LC-ωPBE-D3(BJ)/SMD//B3LYP-D4 predicts that the aqueous cleavage of the Si-Si bond of Si(SiH3)(OH)F-SiH3 (a cluster model of silicon) by HF2⁻ (3 further explicit waters, etchant at 1 mol/L, associative path) (remark: this method missed its lab check) has a Gibbs free energy of the product complex relative to the separated reactants at 25 °C of -112.3 kJ mol⁻¹.
ωB97M-V/C-PCM//B3LYP-D4 gives HF2⁻-induced splitting of GeCl(OH)2-OGeH3 (GeO2 model cluster) at its Ge–O bond under aqueous conditions (with 3 extra explicit water molecules and 1 M etchant, via an associative route) (remark: this method missed its lab check) a Gibbs free energy of the product complex relative to the separated reactants at 25 °C of -12.7 kJ mol⁻¹.
LC-ωPBE-D3(BJ)/SMD//B3LYP-D4 gives Si–H bond cleavage in Si(OH)F2-H by OH⁻ in aqueous solution (with 3 extra explicit water molecules and 1 M etchant, via an associative route) (remark: this method missed its lab check) a Gibbs free energy of the product complex relative to the separated reactants at 25 °C of -133.8 kJ mol⁻¹.
PBE0-D3(BJ)/SMD//B3LYP-D4 predicts that the aqueous cleavage of the Si-N bond of Si(NHSiH3)F2-NHSiH3 (a cluster model of silicon nitride) by water (3 further explicit waters, in pure water, associative path) (remark: this method missed its lab check) has a Gibbs free energy of the product complex relative to the separated reactants at 25 °C of -19.0 kJ mol⁻¹.
ωB97M-V/C-PCM//B3LYP-D4 gives the aqueous cleavage of the Ga-O bond of [Ga(OH)3-OSi(OH)3]⁻ (a cluster model of a silicate of Ga) by HF with H3O⁺ (pathway with the new ligand coordinating to the metal first, 3 additional explicit waters, preformed etchant complex at 1 mol/L) (remark: this method missed its lab check; includes the metal's uptake of water; the metal may hold too few waters; forms with a further bridge, which can be much lower, were left out) a Gibbs free energy of the product complex relative to the separated reactants at 25 °C of -62.2 kJ mol⁻¹.
ωB97M-V/C-PCM//B3LYP-D4 predicts that HF2⁻-induced splitting of SiHF2-GeH3 (SiGe model cluster) at its Si–Ge bond under aqueous conditions (with 3 extra explicit water molecules and 1 M etchant, via an associative route) (remark: this method missed its lab check) has a Gibbs free energy of the product complex relative to the separated reactants at 25 °C of -125.5 kJ mol⁻¹.
r²SCAN-D4/SMD//B3LYP-D4 gives the aqueous cleavage of the Si-F bond of Si(OSiH3)3-F (a cluster model of fluorinated SiO2) by water (helped by F⁻) (with 3 extra explicit water molecules and 1 M etchant, via an associative route) (remark: this method missed its lab check) a Gibbs free energy of the product complex relative to the separated reactants at 25 °C of 18.6 kJ mol⁻¹.
r²SCAN-D4/SMD//B3LYP-D4 predicts that the Si-N cleavage reaction in silicon nitride wet etching by aqueous HF2⁻ (model cluster Si(NHSiH3)2F-NHSiH3) (with 3 extra explicit water molecules and 1 M etchant, via an associative route) (remark: this method missed its lab check) has a Gibbs free energy of the product complex relative to the separated reactants at 25 °C of -47.6 kJ mol⁻¹.
LC-ωPBE-D3(BJ)/SMD//B3LYP-D4 gives Ge–Ge bond scission by HF2⁻ in water for the germanium model cluster GeHF2–GeH3 (with 3 extra explicit water molecules and 1 M etchant, via an associative route) (remark: this method missed its lab check) a Gibbs free energy of the product complex relative to the separated reactants at 25 °C of 2.1 kJ mol⁻¹.
PBE0-D3(BJ)/SMD//B3LYP-D4 predicts that aqueous-phase scission of the aluminum–antimony bond in Al(OH)2(H2O)-SbH2 (a molecular model for AlSb) by HF (plus 3 explicit H2O, etchant conc. 1 M, route beginning with attachment of the incoming group to the metal) (remark: this method missed its lab check; includes the metal's uptake of water; the metal may hold too few waters) has a Gibbs free energy of the product complex relative to the separated reactants at 25 °C of -107.0 kJ mol⁻¹.
ωB97M-V/SMD//B3LYP-D4 predicts that the aqueous cleavage of the Si-O bond of SiF3-OSi(OH)3 (a cluster model of SiO2) by NH2O⁻ (3 further explicit waters, etchant at 1 mol/L, associative path) (remark: this method missed its lab check) has a Gibbs free energy of the product complex relative to the separated reactants at 25 °C of -83.0 kJ mol⁻¹.
r²SCAN-D4/SMD//B3LYP-D4 gives the aqueous cleavage of the Ge-O bond of Ge(OH)2F-OGe(OH)3 (a cluster model of GeO2) by H3PO4 (3 further explicit waters, etchant at 1 mol/L, associative path) (remark: this method missed its lab check) a Gibbs free energy of the product complex relative to the separated reactants at 25 °C of 7.6 kJ mol⁻¹.